- Mg5La4Ca in P4/mmm, no. 123: DFT (r2SCAN) G-modulus 19.4 GPa, elastic modulus 48.3 GPa, negative ratio of transverse to axial strain 0.25, crystal density 3.77 g/cm³, K 31.5 GPa, universal anisotropy index A^U 2.7